Crystal; Case; Theory; Remark; ⁸⁹Y principal hyperfine coupling constant (smallest in magnitude) [MHz]; Intermediate-magnitude principal value of the ⁸⁹Y hyperfine tensor [MHz]; Largest-magnitude principal value of the ⁸⁹Y hyperfine tensor [MHz]
bixbyite Y2O3; Cu atom occupying an Y lattice site (Cu_{Y}), charge 0, spin 1, on the Y site with 6 O at a mean 2.28 Å, about S6 symmetry, nucleus: Y with 6 O at 2.25 to 2.32 Å, 3.44 Å from the atom with the most spin, mean of 6 alike; HSE06; "hardly checked against measurements for such a metal; the isotropic part lacks core polarization"; 0.85; 1.17; 1.32